First-principles data

We ran DFT (PBEsol) on a two-dimensional crystal of GeBiSbTe4 (in-plane ε_xx = ε_yy = +3.6%) (remark: doubtful) and found that its VBM depth below vacuum is 5.39 eV. We ran DFT (PBEsol) on Y2PdMn3In4 [P-4m2] and found that its mean atomic volume is 20.9 Å³/atom.